| crystal | system | theory | distance between Si and Ge at the transition state, the shorter of two bonds the reaction forms [Å] | distance between Si and Ge at the transition state, the longer of two bonds the reaction forms [Å] | d(Si–Si) at the TS (bond cleaved) [Å] | lower-bound estimate of the transition structure's imaginary frequency [cm-1] |
|---|---|---|---|---|---|---|
| clean Ge(001) 2×1 | reaction Si(SiH3)4(g) → Si(SiH3)3* + SiH3* (dissociative adsorption; the two halves go to facing atoms of two dimer rows) at whichever two nearby dimer atoms give the lowest path (bare Ge and bare Ge), 2.56 nm² cell | r2SCAN+rVV10 | 2.74 | 3.09 | 2.46 | 58 |